Simulation summary

## orthorhombic InGaN2 (110) [wurtzite (10-10)] grown on orthorhombic Ag3PSe4 (110)
r2SCAN+rVV10 with HSE06 band edges results
VBM of the film relative to the substrate: -0.52 eV
CBM of the film relative to the substrate: -0.26 eV

## hexagonal NbAu2 (11-20) on trigonal HfTe2 (0001)
r2SCAN+rVV10 results
ideal work of separation: 1.05 J m⁻²
minimum interfacial distance: 2.72 Å
work function of the film minus that of the substrate: 0.35 eV

## amorphous SiO2/largely crystalline HfO2 with a mixed oxide layer of 50% Al and 50% Bi
r2SCAN with HSE06's opening results
remark: a learned potential made the glass
calculated bandgap (slab calculation): 4.468 eV

## film of ZrAl3 on Ga2AsSb (110)
r2SCAN with HSE06 band edges results
remark: this method failed its lab check
electron injection barrier: 0.14 eV
hole injection barrier: 0.27 eV

## film of AuIn2 on GaN (0001)
r²SCAN results
specific interface energy γi: 1.57 J m⁻²

## CSi (P63mc (4H))
HSE06 results
calculated band-gap energy: 3.14 eV

## Fm-3m Cu(100) on Amm2 BaTiO3(100)
r2SCAN+rVV10 results
minimum interfacial distance: 2.03 Å
potential step due to the interface dipole: 0.40 eV

## OsB2 (210) with a CuAu (101) overlayer
r2SCAN+rVV10 results
ideal work of separation: 2.66 J m⁻²
work of adhesion (limited to the metal's work of cohesion): 2.66 J m⁻²
contact angle (CA): 27 °
interfacial distance: 1.31 Å

## monolayer α-In2Se3 (tetrahedral In down) on TaSe2
r2SCAN+rVV10 results
unrelaxed separation energy per unit area: 0.245 J m⁻²
interlayer distance: 3.43 Å
WF of the contact: 5.612 eV
sheet-induced vacuum level shift: 1.011 eV

## orthorhombic LaScO3 (100) on hexagonal WC (10-10)
r2SCAN+rVV10 results
remark: an idealized interface; this method failed its lab check
inverse interfacial capacitance density at fixed ionic positions: 0.4 m²/F
EOT adder in the frozen-ion approximation: 0.2 Å

## amorphous Ta2O5 on Ge
r2SCAN with hybrid band edges results
remark: a learned potential made the glass; this method failed its lab check
conduction band offset (insulator minus the semiconductor): 1.592 eV
valence band offset (barrier for holes from the semiconductor into the insulator): 3.469 eV

## Li on Ga2AsSb(001)
r²SCAN results
specific interface energy γi: -2.38 J m⁻²